Simulation summary

When tetragonal ZnPt3Mg4 [P4/mmm] is calculated with PET-OMat-S (machine-learned potential) (remark: without LO-TO splitting), the highest optical phonon frequency at Γ is 315 cm-1. We ran rVV10 on Ti2Re2S7Te [Pm] (remark: without LO-TO splitting) and found that its highest optical phonon frequency at Γ is 406 cm-1.